Computed values

free-standing (111) slab of polar orthorhombic (Pca21) Hf0.5Zr0.5O2 with 5 cation layers, polar axis: c, ordering: alternate Hf and Zr planes, adsorbate loading per face: 3 NH3 per 45 Å² by LDA on r2SCAN+rVV10 geometries (remark: not checked against measurements) -> energy of the parent bulk crystal relative to the bulk monoclinic (P21/c) phase 43.3 meV per cation